Calculated properties

Formula & Space group & System & Theory & Result \\
\hline
KAl2F7 & Cmmm & - & r2SCAN+D3(BJ)-ATM & calculated band gap E$_g$ 7.59 eV \\
rhombohedral indium gallium aluminum oxide (InGa$_2$AlO$_6$) & #148 & +0.75% biaxial strain in the (0001) plane & r²SCAN & lattice strain perpendicular to the (0001) planes -0.421 % \\